Simulation summary

Task: estimate the DFT-HSE06 result for Cu at a substitutional site in diamond cubic Si (Fd-3m, #227) (charge -2, spin 1/2, about Cs symmetry, nucleus: Si with 1 Cu at 2.31 Å and 3 Si at 2.34 to 2.37 Å, with the most spin) (remark: the isotropic part lacks core polarization).
Answer: ²⁹Si A-tensor principal component of least magnitude -216 MHz, intermediate-magnitude principal value of the ²⁹Si hyperfine tensor -218 MHz and ²⁹Si HF tensor principal value Aii (largest in magnitude) -301 MHz

Q: What does DFT-HSE06 give for substitutional Cl on the C site neighboring a vacancy on the C sublattice in 4H-SiC (4H polytype, charge +2, spin 1/2, on the quasi-cubic site of C and the quasi-cubic site of C, about C1 symmetry, nucleus: Si with 3 C at 1.87 to 1.91 Å and 1 Si at 2.62 Å, 3.2 Å from the atom with the most spin) (remark: the isotropic part lacks core polarization)?
A: The ²⁹Si A-tensor principal component of least magnitude is -177 MHz, the intermediate-magnitude principal value of the ²⁹Si hyperfine tensor is -179 MHz and the ²⁹Si HF tensor principal value Aii (largest in magnitude) is -253 MHz.